First-principles data

When Ca₂Ir₃O₈ (R-3m) is calculated with r2SCAN meta-GGA, the color coordinate L* is 38, the CIELAB a* is -5, the b* value is -14 and the CIELAB chroma is 15.
We ran r2SCAN meta-GGA on FeMnN₂ (I-42d) and found that its spontaneous magnetization is 0.27 T and its P(E_F) is -100 %.
When NaBa3Si23 (Pm-3n) is calculated with r2SCAN meta-GGA, the first-neighbor distance r(Si–Si) is 2.35 Å, the distance between the nearest sodium and silicon atoms is 3.28 Å and the distance between the nearest barium and silicon atoms is 3.49 Å.
We ran r2SCAN shifted to the HSE06 gap on AlNaP₂S₆ (Fdd2) and found that its RI (long-wavelength limit) is 2.16, its optical dielectric constant is 4.66, its refractive index at 589 nm is 2.24, its long-wavelength birefringence is 0.188, its 589 nm birefringence is 0.217 and its Abbe no. is 20.
We ran r2SCAN meta-GGA on MoN₂Y (Pnma) and found that its ρλ along the worst axis is 86.9 ×10⁻¹⁶ Ω m².
We ran r2SCAN+rVV10 on BrClGa₂Te₂ (Cm) and found that its m*_DOS (electrons) is 0.64 m_0, its conduction band effective density of states N_c at room temperature is 1.3e+19 per cm³, its energy difference between the first and second conduction bands is 2.21 eV, its effective mass (holes) is 0.77 m_0, its hole density-of-states effective mass is 1.2 m_0 and its hole effective density of states (Nv) at room temperature is 3.4e+19 per cm³.
We ran HSE06 hybrid DFT on FrLi₂Te₂ (P4/nmm) and found that its calculated E_g^SOC is 0.00 eV.
When K₅O₆Os (C2/m) is calculated with r2SCAN meta-GGA, the distance between the nearest osmium and oxygen atoms is 1.86 Å and the distance between the nearest potassium and oxygen atoms is 2.59 Å.